| Formula | Symmetry | Case | Functional | Remark | Result |
|---|---|---|---|---|---|
| α-quartz SiO2 | P3221 | interstitial Pt, charge -1, spin 1/2, about C1 symmetry | r2SCAN on HSE06 geometries | this charge is never the stable one | net spin magnetization summed over all O sites 0.39 electrons; net spin magnetization summed over all Pt sites 0.55 electrons; net spin magnetization summed over all Si sites 0.07 electrons |
| monoclinic zirconium oxide | - | Zr interstitial (Zr_i), spin-1/2 center with charge +3 and roughly C1 symmetry | r2SCAN on HSE06 geometries | - | net spin magnetization summed over all O sites 0.24 electrons; net spin magnetization summed over all Zr sites 0.76 electrons |
| C-type yttrium(III) oxide | - | vacant Y site (Va_Y), Q = +1, S = 1, Y site, CN 6, avg. d(Y–O) = 2.28 Å, ~C1 | PBEsol on HSE06 geometries | the state is in doubt | net spin magnetization summed over all O sites 2.02 electrons; net spin magnetization summed over all Y sites -0.02 electrons |
| tetragonal strontium titanium oxide | I4/mcm | vacant Ti site (Va_Ti), spin-1/2 center with charge -3 and roughly C1 symmetry | r2SCAN on HSE06 geometries | this charge is never the stable one; some of the distortion may be the host's own | net spin magnetization summed over all O sites 1.05 electrons; net spin magnetization summed over all Sr sites -0.01 electrons; net spin magnetization summed over all Ti sites -0.04 electrons |
| zircon-type ZrSiO4 | - | vacant O site (Va_O), Q = -1, S = 1/2, point group ~Cs | PBEsol on HSE06 geometries | - | net spin magnetization summed over all O sites 0.24 electrons; net spin magnetization summed over all Si sites 0.07 electrons; net spin magnetization summed over all Zr sites 0.69 electrons |
| tetragonal rutile stannic oxide | - | oxygen–tin divacancy (Va_O–Va_Sn), spin-1/2 center with charge -1 and roughly C1 symmetry | DD-PBE0 on HSE06 geometries | - | net spin magnetization summed over all O sites 1.01 electrons; net spin magnetization summed over all Sn sites -0.01 electrons |
| rutile TiO2 | P42/mnm | vacancy of Ti, charge -3, spin 1/2, about C1 symmetry | r2SCAN on HSE06 geometries | this charge is never the stable one | net spin magnetization summed over all O sites 1.08 electrons; net spin magnetization summed over all Ti sites -0.08 electrons |
| wurtzite zinc(II) oxide | P6_3mc | Sn–vacancy defect pair (Sn_Zn–Va_Zn), +2 charge state, spin-1, near-Cs symmetry | PBEsol on HSE06 geometries | - | net spin magnetization summed over all O sites 1.71 electrons; net spin magnetization summed over all Sn sites 0.00 electrons; net spin magnetization summed over all Zn sites 0.29 electrons |
| diamond cubic silicon | Fd-3m | Pt–O defect pair (Pt_Si–O_i), Q = -1, S = 1/2, point group ~Cs | hybrid DFT (HSE06) | sensitive to the k-mesh | net spin magnetization summed over all O sites 0.00 electrons; net spin magnetization summed over all Pt sites 0.21 electrons; net spin magnetization summed over all Si sites 0.78 electrons |